First-principles data

Pd8Ga6SnGe in R3 by GGA-PBEsol → formation energy from the elements -0.64 eV per atom
ScHfZr$_2$Ti$_4$ in Amm2 by r²SCAN → formation energy from the elements 0.04 eV per atom